compound & system & theory & remark & shortest Ni-Ti distance from the solute [Å] & shortest Ni-Mo distance from the solute [Å] & Hirshfeld magnetic moment of the Ni solute [μB] & Voronoi volume of the Ni solute [Å³] \\
\hline
Ni at the coincidence-site interface formed by joining Mo(110) to Ti(0001) & ground-state site, 1 solute atom / 1.05 nm², 15:14 surface-cell match, in-plane rotation 0.4°, strain in Ti 1.4% and -0.6% & r²SCAN & an idealized interface, with no sites tried inside the Ti; the partner has distorted & 2.46 & 2.64 & 0.07 & 14.5 \\